Computed values

AuInSe2 in I-42m, (105) surface, ending in Se over Au and In; r²SCAN+rVV10; specific surface energy 0.37 J/m²
HfO2 in P21/c, Sn migration by the interstitial mechanism, monoclinic, charge +4; HSE06; migration barrier within the (1̄ 0 2) plane 2.49 eV
tetragonal Mg₄BaGe₃ in P4/mmm, (100) facet, outermost layer BaMg₂Ge, subsurface Mg₂Ge₂ and, on the other side, outermost layer Mg₂Ge₂, subsurface BaMg₂Ge; r2SCAN; averaged surface energy E_surf 0.98 J/m²; tensile surface stress averaged over both faces and all in-plane directions 0.5 N/m
Cu₀.₃₃₃Ag₂.₆₆₇PSe₄ in Pmn2₁, statistically disordered mixed crystal; r2SCAN; cell volume per atom 24.0 Å³ per atom
orthorhombic InMg₂SbN₄ in Pmn2₁, tungsten substitutional on antimony; r²SCAN with HSE06 band edges; transition level ε(+/0) measured from the VBM 2.21 eV; donor ionization energy (+/0) 0.03 eV
monoclinic ZnGaInO₄ in P2/m, oxygen divacancy, ordered alloy phase; r2SCAN; transition level ε(2+/0) measured from the VBM 1.82 eV
orthorhombic Ag₃PS₄ in Pmn2₁, fluorine substitutional on sulfur, Wyckoff site 4b, x = 0.22, y = 0.66, z = 0.57, growth conditions minimizing the defect formation energy; r²SCAN with HSE06 band edges; E_form (EF at midgap) 1.00 eV
zinc-blende BN, antimony diffusing interstitially, -1 charge state; r2SCAN (remark: this method missed its lab check); energy barrier for migration in three dimensions 5.57 eV